a-InGaZnO4 (cooling rate 270 K/ps), O atom (of a hydroxyl; neighbours Ga at 1.86 Å (which has 4 O); H at 0.974 Å; 0.97 Å from the defect) at interstitial H (charge -1; as a hydroxyl; nearest metals Ga at 2.2 Å, Ga at 2.3 Å, Ga at 2.6 Å, Zn at 2.7 Å and Ga at 2.8 Å) by HSE06 on r²SCAN geometries (remark: such values missed their lab check; a learned potential made the glass; metals trap two of the electrons, and in HSE06 such forms are almost never as stable as charge +1; includes a lasting rearrangement of the glass; the sign means little, as η is near 1) => quadrupole coupling C_Q of ¹⁷O -6.28 MHz, field-gradient asymmetry η 0.94